Simulation summary

LiInSe2 (I41/amd), Sb substituting for Se, 1 in 16 by DFT-HSE06 => calculated energy separation between the highest filled and lowest empty states 0.000 eV
Ge9Si7 (Pmm2), neutral Si vacancy (site 4 of 7), 32-atom cell by DFT-r2SCAN => calculated energy separation between the highest filled and lowest empty states 0.000 eV
orthorhombic In$_5$Ga$_3$As$_8$ (Pmm2), As-site S (S$_\text{As}$) (site 1 of 6), on 1 of 16 sublattice sites by GAM => calculated energy separation between the highest filled and lowest empty states 0.000 eV
rhombohedral Y$_3$ScO$_6$ (R-3), Y-site Mo (Mo$_\text{Y}$), on 1 of 12 sublattice sites by DFT-PBEsol => calculated energy separation between the highest filled and lowest empty states 1.310 eV
orthorhombic KNaGeO$_3$ (Pna2$_1$), neutral missing Ge atom (v$_\text{Ge}$), supercell of 48 atoms by PBE0 => calculated energy separation between the highest filled and lowest empty states 2.706 eV, net spin magnetic moment per cell 2 Bohr magnetons, largest single-site spin moment (m$_{max}$) 0.760 Bohr magnetons
rhombohedral In$_3$GaAs$_4$ (R3m), neutral missing Ga atom (v$_\text{Ga}$) (site 1 of 2), supercell of 48 atoms by DFT-r2SCAN => calculated energy separation between the highest filled and lowest empty states 0.000 eV
tetragonal cadmium diarsenide (I4$_1$22), As-site Mn (Mn$_\text{As}$), on 1 of 16 sublattice sites by DFT-HSE06 => calculated energy separation between the highest filled and lowest empty states 0.198 eV, net spin magnetic moment per cell 4 Bohr magnetons, largest single-site spin moment (m$_{max}$) 4.082 Bohr magnetons
cotunnite-type calcium fluoride, Ca-site Er (Er$_\text{Ca}$), on 1 of 8 sublattice sites by RS-DDH => calculated energy separation between the highest filled and lowest empty states 4.388 eV, net spin magnetic moment per cell 2 Bohr magnetons, largest single-site spin moment (m$_{max}$) 1.998 Bohr magnetons
BaSr2O (Fd-3m), neutral O interstitial, 32-atom cell by DFT-r2SCAN (remark: doubtful: the moment doesn't fit the electron count, so bands are partly filled on this k-mesh) => calculated energy separation between the highest filled and lowest empty states 0.000 eV
orthorhombic FrNa$_2$P (Pmmn), neutral Na self-interstitial (Na$_\text{i}$), supercell of 32 atoms by DFT-PBEsol => calculated energy separation between the highest filled and lowest empty states 0.000 eV
rhombohedral perovskite LAO, Al-site Ru (Ru$_\text{Al}$), dopant: Ru, 12.5% by M05 => calculated energy separation between the highest filled and lowest empty states 3.098 eV, net spin magnetic moment per cell 1 Bohr magnetons, largest single-site spin moment (m$_{max}$) 0.821 Bohr magnetons
triclinic Cu$_3$Mo$_2$O$_9$ (P-1), Cu-site Se (Se$_\text{Cu}$) (site 1 of 3), on 1 of 6 sublattice sites by N12-SX => calculated energy separation between the highest filled and lowest empty states 0.471 eV, net spin magnetic moment per cell 4.997 Bohr magnetons, largest single-site spin moment (m$_{max}$) 0.771 Bohr magnetons
monoclinic MgZn$_3$STe$_3$ (Pm), Te-site I (I$_\text{Te}$) (next to 2 Mg and 2 Zn), on 1 of 12 sublattice sites by DFT-HSE06 => calculated energy separation between the highest filled and lowest empty states 0.000 eV
monoclinic Cd$_2$HgSeTe$_2$ (C2), neutral Hg-on-Te antisite (Hg$_\text{Te}$), supercell of 24 atoms by DFT-r2SCAN => calculated energy separation between the highest filled and lowest empty states 0.078 eV
monoclinic SrCuCrS$_3$ (P2$_1$/m), S-site F (F$_\text{S}$) (next to 3 Cr), dopant: F, 8.33% by PBEsol+U => calculated energy separation between the highest filled and lowest empty states 0.061 eV
cubic SiC$_2$N$_4$ (Pn-3m), C-site Li (Li$_\text{C}$), on 1 of 16 sublattice sites by DD-RSH-CAM => calculated energy separation between the highest filled and lowest empty states 2.404 eV, net spin magnetic moment per cell 3 Bohr magnetons, largest single-site spin moment (m$_{max}$) 0.926 Bohr magnetons
monoclinic WAlO$_4$ (C2/m), O-site Br (Br$_\text{O}$) (site 2 of 3), on 1 of 24 sublattice sites by DFT-HSE06 => calculated energy separation between the highest filled and lowest empty states 1.050 eV, largest single-site spin moment (m$_{max}$) 0.209 Bohr magnetons
monoclinic In$_2$ZrSe$_3$ (P2$_1$/m) by DFT-HSE06 => calculated energy separation between the highest filled and lowest empty states 0.196 eV
cubic calcium metasilicate perovskite, Si-site Fe (Fe$_\text{Si}$), on 1 of 8 sublattice sites by DFT-r2SCAN (remark: doubtful: the run may have ended in a false, metastable or unconverged electronic or spin state) => calculated energy separation between the highest filled and lowest empty states 0.000 eV
tetragonal In$_4$PAs$_2$Sb (I-4), As-site N (N$_\text{As}$) (site 2 of 2), on 1 of 8 sublattice sites by DFT-HSE06 => calculated energy separation between the highest filled and lowest empty states 0.089 eV
monoclinic Sb$_4$Te$_3$ (C2/m), Sb-site As (As$_\text{Sb}$) (site 4 of 4), on 1 of 24 sublattice sites by BEEF-vdW => calculated energy separation between the highest filled and lowest empty states 0.000 eV
triclinic InGa$_6$AlP$_8$ (P1), neutral missing P atom (v$_\text{P}$) (site 6 of 8), supercell of 32 atoms by DFT-r2SCAN => calculated energy separation between the highest filled and lowest empty states 0.000 eV
Rb2ReFCl5 (I4mm), S substituting for Cl (site 1 of 2), 1 in 20 by DFT-PBEsol => calculated energy separation between the highest filled and lowest empty states 0.216 eV
ordered GeS₀.₂₅Se₀.₂₅Te₀.₅ (R3m), neutral Se vacancy, 32-atom host supercell by optB86b-vdW => calculated energy separation between the highest filled and lowest empty states 0.000 eV